Calculated properties

Q: What does PBE give for Ba$_{3}$TaTi$_{2}$O$_{9}$ (P4/mmm)?
A: The formation energy from the elements is -3.05 eV/atom.

Task: estimate the PBEsol result for KAlGeO4 (P31c).
Answer: formation energy from the elements -2.34 eV/atom

Q: What does MACE-MPA-0 (machine-learned potential) give for a sheet of SbAlSe2Te?
A: The formation energy from the elements is -0.39 eV/atom.

Q: What does PBEsol give for Ti$_{2}$WPdSi$_{4}$ (Pm)?
A: The formation energy from the elements is -0.45 eV/atom.